{"formula": "low-density a-InGaZnO4 (ρ = 5.24 g/cm³)", "case": "O atom (bonded to 2 Ga and 1 Zn; 2.82 Å from the defect) at interstitial H (charge -1; as H on metal; nearest metals Ga at 1.6 Å, Zn at 1.7 Å, In at 3.3 Å, Ga at 3.4 Å and In at 3.4 Å)", "xc": "HSE06 on r²SCAN geometries", "remark": "such values missed their lab check; a learned potential made the glass; usually not the lowest form at this charge; the sign means little, as η is near 1", "¹⁷O C_Q [MHz]": 4.09}
{"formula": "α-quartz SiO2", "case": "Br atom occupying an O lattice site, N↑ − N↓ equivalent to 0 μB at q = +1 and 1 μB at q = 0", "xc": "DD-r²SCAN + one-dimensional multiphonon theory with HSE06 coupling", "remark": "one vibration describes it poorly; from an extrapolated curve; other routes probably dominate; near or past the s-wave limit, so it only shows fast capture; such values missed their lab check badly, and real capture can be far faster", "σn (direct multiphonon, 300 K, q = +1) [cm²]": 2.3e-13}